First-principles data

Crystal & Symmetry & System & Method & Remark & Result \\
\hline
(110)-oriented Al$_{4}$NiPtRu$_{2}$ surface & P4mm, no. 99 & thickness t = 10.6 Å & DFT-r2SCAN & - & work function 4.9 eV \\
(100)-oriented Pt$_{8}$Fe$_{2}$Mn surface & C2/m, no. 12 & thickness t = 13.3 Å & DFT-HSE06 & - & work function 4.4 eV \\
Rh4CoAl5 & P4/mmm & (101) surface, 11.6 Å film & DFT-PBEsol & - & work function 4.0 eV \\
(100)-oriented CoBa$_{2}$B$_{2}$O$_{6}$ surface & C2/m, no. 12 & thickness t = 4.2 Å & DFT-r2SCAN & not the ground state & surface energy 0.7 J/m² \\
hafnon (HfSiO$_{4}$) & - & - & DFT-HSE06 & - & mean electron effective mass 3.10 electron masses \\
Na2CdSTe & P3m1 & Zn substituting for Cd, 1 in 9 & DFT-HSE06 & - & substitution energy 0.0 eV \\
Cd$_{3}$S$_{2}$Se & Immm, no. 71 & V$_{\mathrm{Cd}}$ (q = 0) (site 2 of 2), 30-atom supercell, elemental reference states & SevenNet-0 (machine-learned potential) & - & formation energy 1.6 eV \\
Nb6Si5 & C2/c & Zr substituting for Nb (8-fold site), 1 in 24 & DFT-r2SCAN & - & lattice constant a 9.491 Å; lattice constant b 16.82 Å; lattice constant c 5.216 Å; mean distance from the doped site to its 8 nearest neighbours 2.679 Å; change in volume per atom 0.661 % \\
In6P4AsSb & C2 & neutral P vacancy (site 4 of 4), 36-atom cell & DFT-HSE06 & - & calculated gap between filled and empty levels 0.000 eV; largest spin moment on one atom 0.142 μB \\
BeZnGe2N4 & I-4 & Pb substituting for Ge (site 2 of 2), 1 in 10 & r2SCAN+rVV10 & - & substitution energy 3.2 eV \\
PdScLiGe & F-43m, no. 216 & - & DFT-HSE06 & - & lattice constant a 6.255 Å \\
HgBa$_{2}$PSb & P-1, no. 2 & O$_{\mathrm{i}}$ (q = 0), 30-atom supercell, elemental reference states & r2SCAN+D4 & - & formation energy -2.8 eV \\
MgCa$_{3}$S$_{4}$ & Cmmm, no. 65 & - & MACE-MPA-0 (machine-learned potential) & - & formation energy -2.0 eV per atom \\
Zn$_{3}$Ag$_{4}$ & Cmmm, no. 65 & V$_{\mathrm{Zn}}$ (q = 0), supercell of 28 atoms, under zinc-rich conditions & DFT-HSE06 & doubtful: it includes the strain energy of another functional's geometry & formation energy 0.3 eV \\
SrCd$_{2}$SbBi & Cm, no. 8 & - & DFT-PBEsol & - & calculated band gap 0.0 eV \\
Ga$_{12}$TiY$_{3}$ & P4/mmm, no. 123 & - & DFT-r2SCAN & - & lattice constant a 4.179 Å; lattice constant c 16.69 Å \\
(010)-oriented HgCd$_{4}$S$_{4}$Te surface & Cm, no. 8 & thickness t = 4.2 Å & DFT-HSE06 & - & ionization potential 6.3 eV \\
RhSbO$_{4}$ & P2$_{1}$/c, no. 14 & - & r2SCAN+rVV10 & - & hole mass (harmonic mean over directions) 2.690 m_e \\
(100)-oriented SrSiAs$_{2}$O$_{8}$ surface & C2/m, no. 12 & thickness t = 3.9 Å & DFT-HSE06 & doubtful: it includes the strain energy of another functional's geometry & surface energy 2.0 J/m² \\
BaSr4Zn & P4/mmm & - & DFT-r2SCAN & - & lattice constant a 4.075 Å; lattice constant c 17.37 Å; density 3.184 g/cm³; mean distance to the nearest neighbour 3.747 Å; shortest distance between two atoms 3.418 Å \\
C15 Co$_{2}$Ti & - & Mg$_{\mathrm{Co}}$, on 1 of 16 sublattice sites & DFT-r2SCAN & - & substitution energy 1.5 eV \\
SnHfSSe$_{3}$ & - & V$_{\mathrm{Se}}$ (q = 0) (site 3 of 3) in a sheet, 24-atom supercell, elemental reference states & DFT-PBEsol & - & formation energy 0.9 eV \\
HgCd$_{5}$S$_{3}$Se$_{3}$ & P3m1, no. 156 & V$_{\mathrm{S}}$ (q = 0) (site 3 of 3), 36-atom supercell, elemental reference states & DFT-r2SCAN & - & formation energy 3.1 eV \\
ScYO$_{3}$ & R-3, no. 148 & - & DFT-HSE06 & - & calculated smallest direct gap 6.348 eV \\